{"formula": "OH-terminated amorphous SiO2 (4.1 OH nm⁻²)", "case": "reaction O-H* + RuO4 → O-RuO3(OH)* at a full inhibitor layer of benzotriazole (bound by benzotriazole + OH* → C6H4N3* + H2O; 2.1 per nm²), 1.45 nm² surface unit cell, gas-phase pressure of 10 Pa", "xc": "transition-state theory on rev-vdW-DF2//r2SCAN+rVV10", "remark": "not checked against measurements; one patch of a glass that a learned potential made; the product can fall back, so it assumes a further step that takes 1 s; the slab has a lower form; with estimated vibrations", "log10 of the net rate per site in s⁻¹ at 150 °C, ignoring competing reactions": -22.6, "log10 of the net rate per site in s⁻¹ at 250 °C, ignoring competing reactions": -20.6, "log10 of the net rate per site in s⁻¹ at 350 °C, ignoring competing reactions": -19.2}
{"formula": "amorphous Si3N4 with 4.3 NH2 and 4.3 NH per nm²", "case": "reaction N-H* + Ru(EtCp)2 → N-Ru(EtCp)* + EtCpH (Ru(EtCp)2 = bis(ethylcyclopentadienyl)ruthenium) at a full inhibitor layer of methanesulfonic acid (bound by MeSO3H + NH2* → CH3SO3* + NH3; 3.4 per nm²), 1.16 nm² cell, gas at 10 Pa", "xc": "transition-state theory on r2SCAN+rVV10", "remark": "not checked against measurements; a higher saddle may lie on the way; its edge-sharing tetrahedra may be unusually reactive; one patch of a glass that a learned potential made; the slab has a lower form; with estimated vibrations", "log10 of the net rate per site in s⁻¹ at 150 °C, ignoring competing reactions": -43.8, "log10 of the net rate per site in s⁻¹ at 250 °C, ignoring competing reactions": -35.7, "log10 of the net rate per site in s⁻¹ at 350 °C, ignoring competing reactions": -30.2}
{"formula": "clean (0001) surface of ruthenium", "case": "reaction Hf(NO3)4 → HfN4O12* (with its ring open) at a full inhibitor layer of bis(dimethylamino)dimethylsilane (bound by SiMe2(NMe2)2 → SiC6H17N2* + ½ H2; 1.9 per nm²), 1.57 nm² surface unit cell, gas-phase pressure of 10 Pa", "xc": "transition-state theory on optB88-vdW//r2SCAN+rVV10", "remark": "not checked against measurements; the inhibitors move aside, over an unknown barrier; with estimated vibrations", "log10 of the net rate per site in s⁻¹ at 150 °C, ignoring competing reactions": 4.1, "log10 of the net rate per site in s⁻¹ at 250 °C, ignoring competing reactions": 4.0, "log10 of the net rate per site in s⁻¹ at 350 °C, ignoring competing reactions": 4.0}
{"formula": "OH-terminated amorphous Al2O3 (7.2 OH nm⁻²)", "case": "reaction SiMe3Cl → SiC3H9* + Cl* (SiMe3Cl = chlorotrimethylsilane), 1.11 nm² surface unit cell, gas-phase pressure of 10 Pa", "xc": "transition-state theory on rev-vdW-DF2//r2SCAN+rVV10", "remark": "this method missed its lab check on sticking probabilities; one patch of a glass that a learned potential made; the product can fall back, so it assumes a further step that takes 1 s; the slab has a lower form; with estimated vibrations", "log10 of the net rate per site in s⁻¹ at 150 °C, ignoring competing reactions": -6.3, "log10 of the net rate per site in s⁻¹ at 250 °C, ignoring competing reactions": -7.8, "log10 of the net rate per site in s⁻¹ at 350 °C, ignoring competing reactions": -8.9, "log10 of the net rate per site in s⁻¹ at 450 °C, ignoring competing reactions": -9.7}